Simulation summary

| Formula | Symmetry | System | Method | Remark | Electron affinity χ [eV] | observed |
|---|---|---|---|---|---|---|
| (3-2-12)-oriented Sr6YGa(BO3)6 surface | R-3 | O termination above O and 2 O, from the bulk band edges | r2SCAN | - | 1.03 | - |
| (112)-oriented SrMnF4 surface | I41/a | F termination above 2 F, from the bulk band edges | HSE06 | - | 1.27 | - |
| (001)-oriented Pb3SI3Br surface | P21/m | I termination above Br, from the bulk band edges | r2SCAN+rVV10 | - | 3.78 | - |
| (100)-oriented monoclinic dysprosium oxide surface | C2/m | DyO termination above O, from the bulk band edges | r2SCAN | 4f levels left out | 0.15 | - |
| (100)-oriented MgZnS2 surface | P-4m2 | MgS termination above ZnS, from the bulk band edges | HSE06 | - | 2.86 | - |
| KAsF6 (potassium hexafluoroarsenate) | R-3m | (10-11) surface, a half layer of K termination above 2 F, from the bulk band edges | r2SCAN | - | 1.73 | - |
| (010)-oriented Ag2MnCr2Se6 surface | C2/m | CrSe2 termination above Ag, from the bulk band edges | HSE06 | - | 5.02 | - |
| (110)-oriented CuGaSiSe4 surface | I-4 | SiSe2 termination above CuGaSe2, from the bulk band edges | r2SCAN | - | 3.88 | - |
| (100)-oriented ZnBe3Te4 surface | P-43m | a half layer of Be termination above 2 Te, from the bulk band edges | r2SCAN | - | 2.94 | - |
| (110)-oriented AgSnF5 surface | C2/c | Ag termination above F, from the bulk band edges | HSE06 | - | 5.08 | - |
| (001)-oriented Cr2Te4O11 surface | P21/c | O termination above O and Te, from the bulk band edges | r2SCAN+U | - | 3.39 | - |
| (01-18)-oriented calcite-type chromium borate surface | - | O termination above CrBO, from the bulk band edges | HSE06 | - | 3.16 | - |
| Ba2SrIn2O6 | I4/mmm | (101) surface, ending in InO over O, from the bulk band edges | HSE06 | - | 2.67 | - |
| (110)-oriented In3AlSb4 surface | I-42m | InAlSb2 termination above Sb, from the bulk band edges | HSE06 | - | 4.12 | - |
| ZnPt(CN)4 (zinc tetracyanoplatinate) | P42/mcm | (102) surface, CN termination above CN and ZnPt, from the bulk band edges | HSE06 | - | 2.69 | - |
| (112)-oriented Hf2Pt2InSb surface | I-42d | 2 Hf termination above 2 Pt, from the bulk band edges | r2SCAN | - | 2.68 | - |
| (01-120)-oriented CdGa4Sb4S surface | R3m | CdS termination above Ga4Sb4, from the bulk band edges | HSE06 | - | 4.03 | - |
| (10-11)-oriented ilmenite-type zinc metasilicate surface | R-3 | O termination above Si, from the bulk band edges | HSE06 | - | 3.44 | - |
| (1110)-oriented Zn5TeSe4 surface | I-4m2 | Zn5TeSe4 termination above Zn5TeSe4, from the bulk band edges | HSE06 | - | 3.87 | - |
| (001)-oriented Ba2ErCl7 surface | P21/c | Cl termination above Ba, Cl and Cl, from the bulk band edges | r2SCAN+rVV10 | 4f levels left out | 1.56 | - |
| (110)-oriented CdZnSn2As4 surface | I-4 | As termination above CdSn, from the bulk band edges | HSE06 | - | 4.66 | - |
| Y2ZnS4 | Pnma | (110) surface, ending in 2 S over ZnS2, from the bulk band edges | HSE06 | - | 3.68 | - |
| (01-12)-oriented LiSr3SbO6 surface | R-3c | a half layer of LiSr termination above O, from the bulk band edges | r2SCAN | - | -0.41 | - |
| barite (barium sulfate) | - | (100) surface, BaO termination above 3 O, from the bulk band edges | HSE06 | - | -1.49 | - |
| (110)-oriented Ba4HfTi3O12 surface | I4mm | a half layer of O termination above Ba2HfTiO2, from the bulk band edges | r2SCAN | - | 4.35 | - |
| Li3PO4 | Pnma | (310) surface, ending in 2 Li (out of Li6P2O4) over O, O, Li4P2O4 (out of Li6P2O4) and O, from the bulk band edges | r2SCAN | - | -0.32 | - |
| (100)-oriented monoclinic yttrium oxide surface | - | a half layer of O termination above YO, from the bulk band edges | r2SCAN | - | 1.91 | Y2O3 (Ia-3): electron affinity = 1.84 eV |
| (100)-oriented cubic double perovskite strontium aluminum tantalate surface | - | Sr2O2 termination above AlTaO4, from the bulk band edges | r2SCAN | - | -0.02 | - |
| (20-3)-oriented Pb2CdO2Cl2 surface | C2/m | Cl termination above Pb, Cd and O, from the bulk band edges | HSE06 | - | 3.29 | - |
| Cu(OH)F (copper hydroxyfluoride) | P21/c | (11-1) surface, F termination above Cu, from the bulk band edges | HSE06 | - | 3.80 | - |
| CaMnP2O7 (calcium manganese pyrophosphate) | P-1 | (010) surface, 3 O termination above Ca, from the bulk band edges | HSE06 | - | 1.68 | - |
| (102)-oriented Cu2CdSiSe4 surface | I-42m | Se termination above Cu2CdSiSe2, from the bulk band edges | r2SCAN | - | 4.49 | - |